DFT results

DFT-PBE run on Zr3HfO8 (space group #215) finished: average electron effective mass = 1.21 m₀
PBEsol+D3(BJ) run on InGaAl3As5 (space group #160) finished: average electron effective mass = 0.05 m₀
DFT (LDA) run on Sc2ZrHfO7 (space group #36) finished: average electron effective mass = 2.42 m₀
PBE+D3(BJ) run on SnPtS4 (space group #10) finished: average electron effective mass = 0.48 m₀